Computed values

Q: What does DFT-HSE06 give for a freestanding sheet of Br₆MnV₂ (C2/m, no. 12) (layer count 2) (remark: not the ground state)?
A: The magnetization M is 1.2 μ_B/atom.

Task: estimate the vdW-DF2 result for the (1 0 1) surface of rutile MoO₂ (thickness t = 10.4 Å).
Answer: magnetization M 0.3 μ_B/atom